Computed values

1. V-Mn-Fe compound VMnFe (space group P4/nmm): LAK (remark: doubtful) calculated electronic band gap 0.00 eV
2. Cs₂LiNF₆ (space group Fm3̄m): WC me* 1.81 m_0